Computed values

HSE06 (relaxed in HSE06) + transition-state theory with r2SCAN prefactors run on amorphous indium zinc oxide (In:Zn = 1:1 in atomic ratio) with interstitial hydrogen, 162-atom supercell, sample 4 (remark: a learned potential made the glass; the activation energy is too high, to judge by measurements; corrected for the glass's own relaxation) finished: activation energy of the defect's diffusivity (charge +1, 100 to 400 °C) = 1.42 eV, log10 of the diffusivity's Arrhenius prefactor in cm²/s (charge +1, 100 to 400 °C) = -1.8
HSE06 + transition-state theory with r2SCAN prefactors run on an O vacancy in amorphous In-Ga-Zn oxide (In:Ga:Zn = 3:1:2), 168-atom sample no. 1 (remark: a learned potential made the glass; not checked against measurements; corrected for the glass's own relaxation) finished: activation energy of the defect's diffusivity (charge +2, 100 to 400 °C) = 1.34 eV, log10 of the diffusivity's Arrhenius prefactor in cm²/s (charge +2, 100 to 400 °C) = -1.2
HSE06 (relaxed in HSE06) + transition-state theory with r2SCAN prefactors run on interstitial H in amorphous In-Ga-Zn-O with an In:Ga:Zn atomic ratio of 1:4:1, 174-atom supercell, sample 2 (remark: a learned potential made the glass; the activation energy is too high, to judge by measurements) finished: activation energy of the defect's diffusivity (charge +1, 100 to 400 °C) = 1.34 eV, log10 of the diffusivity's Arrhenius prefactor in cm²/s (charge +1, 100 to 400 °C) = -1.8
DD-PBE0 + transition-state theory with r2SCAN prefactors run on vacant O site in amorphous In–Ga–Zn oxide (In:Ga:Zn = 10:1:1), 177-atom supercell, sample 1 (remark: a learned potential made the glass; not checked against measurements) finished: activation energy of the defect's diffusivity (charge +2, 100 to 400 °C) = 1.32 eV, log10 of the diffusivity's Arrhenius prefactor in cm²/s (charge +2, 100 to 400 °C) = -1.0
HISS + transition-state theory with r2SCAN prefactors run on oxygen vacancy in amorphous InGaZnO4 (cooling rate 3 K/ps), 168-atom supercell, sample 1 (remark: a learned potential made the glass; not checked against measurements; the highest saddle's energy is only estimated) finished: activation energy of the defect's diffusivity (charge +2, 100 to 400 °C) = 1.80 eV, log10 of the diffusivity's Arrhenius prefactor in cm²/s (charge +2, 100 to 400 °C) = 0.2
HSE06 (relaxed in HSE06) + transition-state theory with r2SCAN prefactors run on vacant O site in amorphous In–Ga–Zn oxide (In:Ga:Zn = 1:3:2), 168-atom supercell, sample 3 (remark: a learned potential made the glass; not checked against measurements) finished: activation energy of the defect's diffusivity (charge +2, 100 to 400 °C) = 1.29 eV, log10 of the diffusivity's Arrhenius prefactor in cm²/s (charge +2, 100 to 400 °C) = -2.1
HSE06 (relaxed in HSE06) + transition-state theory with r2SCAN prefactors run on interstitial H in amorphous In-Ga-Zn-O with an In:Ga:Zn atomic ratio of 3:2:1, 174-atom supercell, sample 4 (remark: a learned potential made the glass; the activation energy is too high, to judge by measurements) finished: activation energy of the defect's diffusivity (charge +1, 100 to 400 °C) = 1.14 eV, log10 of the diffusivity's Arrhenius prefactor in cm²/s (charge +1, 100 to 400 °C) = -2.2
HSE06 + transition-state theory with r2SCAN prefactors run on interstitial H in amorphous In-Ga-Zn-O with an In:Ga:Zn atomic ratio of 5:1:3, sample mean (remark: a learned potential made the glass; the activation energy is too high, to judge by measurements) finished: activation energy of the defect's diffusivity (charge +1, 100 to 400 °C) = 1.39 eV
HSE06 (relaxed in HSE06) + transition-state theory with r2SCAN prefactors run on V_O defect in amorphous In-Ga oxide, In/Ga = 2/1, 180-atom supercell, sample 7 (remark: a learned potential made the glass; not checked against measurements; corrected for the glass's own relaxation) finished: activation energy of the defect's diffusivity (charge +2, 100 to 400 °C) = 1.28 eV, log10 of the diffusivity's Arrhenius prefactor in cm²/s (charge +2, 100 to 400 °C) = -1.4
DD-PBE0 + transition-state theory with r2SCAN prefactors run on amorphous indium gallium oxide (In:Ga = 3:1 in atomic ratio) with interstitial hydrogen, 180-atom supercell, sample 2 (remark: a learned potential made the glass; the activation energy is too high, to judge by measurements) finished: activation energy of the defect's diffusivity (charge +1, 100 to 400 °C) = 1.20 eV, log10 of the diffusivity's Arrhenius prefactor in cm²/s (charge +1, 100 to 400 °C) = -1.9
DD-PBE0 + transition-state theory with r2SCAN prefactors run on interstitial H in amorphous In-Ga-Zn-O with an In:Ga:Zn atomic ratio of 1:3:6, 154-atom supercell, sample 7 (remark: a learned potential made the glass; the activation energy is too high, to judge by measurements) finished: activation energy of the defect's diffusivity (charge +1, 100 to 400 °C) = 1.14 eV, log10 of the diffusivity's Arrhenius prefactor in cm²/s (charge +1, 100 to 400 °C) = -1.4
r2SCAN + transition-state theory run on V_O defect in amorphous In-Zn oxide, In/Zn = 1/5, 150-atom supercell, sample 1 (remark: a learned potential made the glass; not checked against measurements; corrected for the glass's own relaxation) finished: activation energy of the defect's diffusivity (charge +2, 100 to 400 °C) = 1.05 eV, log10 of the diffusivity's Arrhenius prefactor in cm²/s (charge +2, 100 to 400 °C) = -0.5